AgBS2 in No. 122, (001) in-plane biaxial strain of -1% by PBEsol+D3(BJ) -> calculated smallest direct gap 2.125 eV
Mn2FeMoO6 in No. 146 by MACE-MPA-0 (machine-learned potential) (remark: doubtful: it relaxed to a cell whose proportions differ from the given one's by over 8%) -> bulk modulus 108 GPa
Nb3V2Cr in No. 10 by LDA -> density of states within about 0.4 eV of the Fermi level 1.389 states/eV per atom
Sr2CaTe3 in P-3m1 by PBEsol -> elastic Debye temperature 221.6 K